Computed values

Q: What does DFT (r2SCAN) give for N substituting for O (next to 1 Ge and 2 Si) in GeSiO4 [Cmmm] (under +2% of biaxial strain in the (001) plane ({001} on the underlying tetragonal axes), 25% N)?
A: The M$_{tot}$ per cell is 1 Bohr magnetons and the maximum local spin moment is 0.624 Bohr magnetons.

Task: estimate the HSE06@PBE result for the (010) surface of Cd3SeTe2 [Imm2] (6.7 Å film).
Answer: calculated lowest direct bandgap 2.187 eV